1. c-boron nitride, interstitial Si atom: DFT (r2SCAN) (remark: the spin is unsure; a lower state may be missing; the guest may have taken a host atom's site) Si site-projected magnetic moment inside the PAW augmentation sphere, defect charge -1 0.00 μ_B